compound & system & theory & remark & result \\
\hline
α-cristobalite SiO2(101) with 4.9 single silanols per nm² & etch step (*O)ZrF3 + HF(g) → *OH + ZrF4(g) (HF breaking the last Zr-O back bond; once the site has reacted with 2 HF; Zr in place of the reacting Si atom; the site also has a dative bond to *OH), 1.63 nm² cell & HSE06-D3(BJ)//r²SCAN+rVV10 & r2SCAN+rVV10 missed its lab check on barriers; the saddle may be that of another motion & barrier height ΔE‡ above the adsorbed pre-reaction complex 0.76 eV; energy of the transition state with respect to the infinitely separated reactants 0.21 eV; activation energy E$_{a}$ of the reverse reaction from an intermediate 0.90 eV; overall activation barrier including desorption (largest uphill energy difference from any state to a later one) 1.64 eV \\
hydrogen-passivated germanium (110) surface outside the reaction site & reaction Si(SiH3)4(g) → Si(SiH3)3* + SiH3* (dissociative adsorption) at two bonded surface atoms (bare Ge and bare Ge), 1.36 nm² slab cell & RPBE//r²SCAN+rVV10 & r2SCAN+rVV10 missed its lab check on barriers & ΔE‡ (from the adsorbed state) 1.28 eV; E$_{TS}$ − E(separated reactants) 1.71 eV; reverse reaction barrier 1.70 eV; overall energy barrier (largest rise from any state to a later one) 1.71 eV \\